Calculated properties

At the r2SCAN+rVV10 level, La-substituted polar orthorhombic HfO₂ with La on 6.25% of cation sites, having compensating vacancies on 1.56% and uncompensated vacancies on 1.56% of its O sites (σ = 0, single SQS configuration, Hf₃₀La₂O₆₂) (remark: not checked against measurements) shows a mean static permittivity (at fixed strain) of 22.4, a mean optical permittivity of 5.13, a static permittivity along the long axis a (at fixed strain) of 19.9, a static permittivity along b (at fixed strain) of 23.6 and a static permittivity along the polar axis c (at fixed strain) of 23.6.
According to transition-state theory with Eckart tunneling on ωB97M-V//ωB97X-D3(BJ), the gas-phase reaction MoOCl4 + SiCl(OSiH3)3 → Mo(OSi(OSiH3)3)Cl5 (second reactant: a molecular model of a chloride; surface modeled: silica) (remark: not checked against measurements) has a log10 of the reaction probability per collision (100 °C, high-pressure limit) of -25.4, a log10 of the reaction probability per collision (200 °C, high-pressure limit) of -21.7, a log10 of the reaction probability per collision (300 °C, high-pressure limit) of -19.2 and a log10 of the reaction probability per collision (400 °C, high-pressure limit) of -17.5.
At the HSE06 on r2SCAN geometries level, an O atom (bonded to 3 In; 3.21 Å from the defect) at an O vacancy (charge 0; the missing O was bonded to 2 In, 1 Ga and 1 Zn; nearest metals In at 1.9 Å, Zn at 2.0 Å, Ga at 2.0 Å, In at 2.1 Å and Zn at 3.3 Å) in InGaZnO₄ with an amorphous structure (remark: such values missed their lab check; a learned potential made the glass) shows a quadrupole coupling C_Q of ¹⁷O of 4.60 MHz.
According to binary-encounter-Bethe (BEB) theory on Hartree-Fock orbitals with an ωB97M-V threshold, gaseous YCl3(NH3) (name: amminetrichloroyttrium) (remark: not checked against measurements; Hartree-Fock's electronic state may differ from DFT's) has a peak total electron-impact ionization cross section of 16.1 Å² and an electron energy at the peak of the ionization cross section of 71 eV.
According to r2SCAN on r2SCAN+rVV10 geometries, a substrate-free HfO₂ film 5 cation layers thick, cut parallel to the (100) plane of the monoclinic P21/c crystal (pristine surface) (remark: not checked against measurements) has a surface energy (mean of both faces) of 2.18 J/m2, an energy relative to the bulk monoclinic (P21/c) phase of 741.5 meV per cation and a magnitude of the difference between its faces' vacuum levels of 0.25 eV.
At the r2SCAN+rVV10 level, monoclinic Hf₀.₅Zr₀.₅O₂, space group P21/c, doped with cobalt (3.12% of cation sites) and containing 1.56% compensating oxygen vacancies (σ = 0, single SQS configuration, Zr₁₆Hf₁₅CoO₆₃) shows a mean static permittivity (at fixed strain) of 18.2, a lowest principal static permittivity (at fixed strain) of 15.1, a middle principal static permittivity (at fixed strain) of 19.2 and a highest principal static permittivity (at fixed strain) of 20.4.
According to rev-vdW-DF2//r2SCAN+rVV10, the reaction N(g) → N(surface) on initially bare Ni(100), after adsorbing 4.2 N per nm² (0.96 nm² cell) (remark: r2SCAN+rVV10 missed its lab check; its electronic state is in doubt) has a mean reaction energy (from zero up to this coverage) of -6.27 eV.
According to B2GP-PLYP-D3(BJ)//ωB97X-D3(BJ), gaseous Ru(NH2)⁺ (quintet, cation of: amidoruthenium) has an electronic energy of the triplet relative to the quintet of 0.44 eV.
At the r2SCAN (VASP) level, interstitial Fe at the extrinsic stacking fault on (111) in Ge (Fd-3m, cubic) (in the q = 0 charge state) shows a magnetic moment of Fe (on the lowest site in or beside the fault) of 1.96 μB and a magnetic moment of Fe (far from the fault) of 2.24 μB.
According to DFT (PBEsol), Ruddlesden-Popper Sr₂TiO₄ with 2 Ti replaced by Hf per 4 formula units (lowest arrangement found, stress-free, space group P21/c, the ideal Ruddlesden-Popper cell's axes a ≤ b) (remark: the same calculation in r2SCAN+rVV10 missed its lab check) has a soft-mode frequency along a of 137 cm-1, a soft-mode frequency along b of 137 cm-1, a soft-mode frequency along c of 334 cm-1, a soft-mode share of the ionic permittivity along a of 0.17, a soft-mode share of the ionic permittivity along b of 0.17 and a soft-mode share of the ionic permittivity along c of 0.52.
At the ωB97M-V/C-PCM//B3LYP-D4 level, the cleavage of the Ge–O bond by NH₃ in water for the Ge(OH)₃-OGe(OH)₃ cluster model of GeO₂ (3 additional explicit water molecules, 1 M etchant, associative pathway, not the lowest path found) (remark: this method missed its lab check) shows a Gibbs energy barrier at 25 °C (largest rise from the reactants or any minimum reached first) of 81.7 kJ/mol.
According to DFT (r2SCAN), a Zn atom (bonded to 4 O; 3.77 Å from the defect) at interstitial H (charge -1; as H on metal; nearest metals Zn at 1.6 Å, In at 1.9 Å, Zn at 2.4 Å, Zn at 2.7 Å and In at 2.8 Å) in a-InZnO (In:Zn = 1:1) (remark: not checked against measurements; a learned potential made the glass; usually not the lowest form at this charge; without the cell's charged background, about 0.2 eV higher per unit of positive charge; with the core hole its sign may differ) has an initial-state Zn 1s binding-energy shift (relative to its element's mean in the defect-free film) of 0.25 eV and an initial-state Zn 1s binding-energy shift (relative to the same atom without the defect) of 0.25 eV.